trigonal LiLaSTe (space group P3m1) by MACE-MPA-0 (machine-learned potential) -> elastic constant C44 9.28 GPa, Poisson's ratio (Hill average) 0.312, longitudinal speed of sound in a polycrystal 3.546 km/s, transverse speed of sound in a polycrystal 1.852 km/s, elastic Debye temperature 198.3 K
tetragonal In5GaS8 (space group I-4), under uniaxial strain of +2% in the [110] direction, other dimensions fixed by r2SCAN+D3(BJ)-ATM -> computed band gap 0.00 eV